First-principles data

HISS run on W3Ru2 in R-3m finished: calculated band-gap energy = 0.00 eV
HSEsol run on monoclinic Pb3As2O8 in C2/m, No. 12, in the unit cell of Pb3P2O8 finished: calculated band-gap energy = 4.35 eV
HSE06 hybrid DFT run on Cd5SnS5Se in P3m1 finished: calculated band-gap energy = 0.00 eV
HLE17 run on Pb2SeBr2 in R-3m, -1.2% uniaxial strain along [1-100] finished: calculated band-gap energy = 2.27 eV
HSE06 hybrid DFT run on monoclinic Sn6H18F2N2Pd in C2/m, No. 12 finished: calculated band-gap energy = 3.57 eV
HSE06 hybrid DFT run on tetragonal Sr2Y2O5 in P4/mmm, No. 123 finished: calculated band-gap energy = 3.51 eV
PBEsol+DMFT run on Ti3AlN in Pm-3m, +3.6% uniaxial strain along [001], other dimensions held finished: calculated band-gap energy = 0.00 eV
HSE06 hybrid DFT run on Mg2Zn2S2TeSe in Pm, on the lattice of Mg2Cd2S2TeSe finished: calculated band-gap energy = 1.87 eV
MS2 run on cubic TaRu7 in Fm-3m, No. 225 finished: calculated band-gap energy = 0.00 eV
GW (G0W0@r²SCAN) run on PbSnCdSe3 in Imm2 finished: calculated band-gap energy = 0.36 eV
GW (G0W0@r²SCAN) run on monoclinic BiAs3Se6 in P2_1/m, No. 11, ε_biax = +1.5% in the (001) plane, all other strains zero finished: calculated band-gap energy = 0.91 eV
optB86b-vdW run on AuHg2InS4 in Pmn21 finished: calculated band-gap energy = 0.90 eV
SCAN0 run on Ag4Ga4S6TeSe in P1 finished: calculated band-gap energy = 2.82 eV
r2SCAN meta-GGA run on orthorhombic VS in Pnma, No. 62, biaxially strained by -1.6% in the (010) plane finished: calculated band-gap energy = 0.00 eV
rev-vdW-DF2 run on rhombohedral GeSiC2 in R3m, No. 160, external pressure of 4.5 GPa finished: calculated band-gap energy = 0.00 eV
HSE12s run on hexagonal CeZnCd in P-62m, No. 189 finished: calculated band-gap energy = 0.00 eV
r²SCAN+SOC run on rhombohedral Sc2SbSe in R-3m, No. 166 finished: calculated band-gap energy = 0.00 eV
HISS+SOC run on SnSe in P21/m, -2% uniaxial strain along [100] finished: calculated band-gap energy = 0.88 eV [expt.: unstrained SnSe (Pnma): band gap = 0.9 eV (approximate)]
r2SCAN meta-GGA run on MgIrSn2 in Cmcm finished: calculated band-gap energy = 0.00 eV
HSE06 hybrid DFT run on orthorhombic Pb2MgZnSe4 in Pmmm, No. 47, in the unit cell of Pb2CdZnSe4 finished: calculated band-gap energy = 0.00 eV
HSE06 hybrid DFT run on rhombohedral HgBiP in R3m, No. 160 finished: calculated band-gap energy = 0.00 eV
HISS run on monoclinic ZnPb2SnTe4 in P2/m, No. 10 finished: calculated band-gap energy = 0.00 eV
GAM run on monoclinic Sn2GeZnO4 in Pm, No. 6 finished: calculated band-gap energy = 0.37 eV
HSE06 hybrid DFT run on Sc3Ag3ReSe8 in R-3m finished: calculated band-gap energy = 1.14 eV
DFT-LDA run on hexagonal MnFeGe in P6_3/mmc, No. 194, external pressure of 6 GPa finished: calculated band-gap energy = 0.00 eV
r2SCAN meta-GGA run on stannite CuMn2InSe4 finished: calculated band-gap energy = 1.19 eV
GW (G0W0@PBE) run on hexagonal Li2S in P6_3/mmc, No. 194 finished: calculated band-gap energy = 4.80 eV
rVV10 run on C4H5NO4S in P-1, +2% biaxial strain in the (100) plane, other dimensions held finished: calculated band-gap energy = 3.51 eV
r2SCAN meta-GGA run on tetragonal CuMoO4 in P4/nbm, No. 125 finished: calculated band-gap energy = 0.00 eV
HSE06 hybrid DFT run on rhombohedral AuAgCu2In in R3m, No. 160 finished: calculated band-gap energy = 0.00 eV
PBEsol+DMFT run on tetragonal CuFeS2 in I-4, No. 82, +4.5% axial strain along [001] at fixed cross-section finished: calculated band-gap energy = 0.00 eV [expt.: unstrained CuFeS2 (chalcopyrite, I-42d): band gap = 0.53 eV (298 K)]
GGA-PBEsol run on orthorhombic In2Al2PAs3 in Cmmm, No. 65, external pressure of 2 GPa finished: calculated band-gap energy = 0.00 eV